amorphous InGaZnO₄ surface model (OH coverage = 6.9 nm⁻²), loss peak (mostly the symmetric C-H stretch of CH3 bonded to Sn) in the infrared difference spectrum (after less before, reacting groups only, field normal to the surface, 20 cm-1 line width) of the step O-SnMe3* + H2O → O-SnMe2(OH)* + CH4 (earlier: SnMe4 binds at O-H and loses Me as CH4), supercell cross-section 1.2 nm² by r2SCAN+rVV10 (remark: not checked against measurements; one small patch, and a learned potential made the glass; the product may have lower forms) → infrared intensity lost (per cell, as that of one line of the same height) 5.6 km/mol
α-cristobalite SiO₂(101) slab bearing 4.9 single silanols (≡Si-OH) per square nanometer of surface, loss peak (mostly the O-H stretch of OH bonded to Hf; the lower in wavenumber of 2 such) in the infrared difference spectrum (after less before, reacting groups only, field normal to the surface, 20 cm-1 line width) of the step Hf-O-H* + ZnEt2 → Hf-O-ZnEt* + C2H6 (earlier: HfCl4 binds at O-H and loses Cl as HCl, then H2O replaces the grafted group's Cl with OH, releasing HCl (three times)), supercell cross-section 1.6 nm² by r2SCAN+rVV10 (remark: not checked against measurements; the product may have lower forms) → infrared intensity lost (per cell, as that of one line of the same height) 10 km/mol
bare (0001)-oriented Ru, loss peak (mostly the rock of CH3 bonded to C) in the infrared difference spectrum (after less before, reacting groups only, field normal to the surface, 20 cm-1 line width) of the step ZnEt* → Zn* + Et* (earlier: ZnEt2 dissociates at its bond to Et), supercell cross-section 1.0 nm² by r2SCAN+rVV10 (remark: not checked against measurements; the product may have lower forms) → infrared intensity lost (per cell, as that of one line of the same height) 38 km/mol
hydroxylated α-Al2O3(1-102), with 4.1 terminal OH and 4.1 bridging OH per nm², loss peak (mostly the O-H stretch of OH bonded to Al) in the infrared difference spectrum (after less before, reacting groups only, field normal to the surface, 20 cm-1 line width) of the step O-H* + HfCl4 → O-HfCl3* + HCl, 1.2 nm² cell by r2SCAN+rVV10 (remark: not checked against measurements; the product may have lower forms) → infrared intensity lost (per cell, as that of one line of the same height) 59 km/mol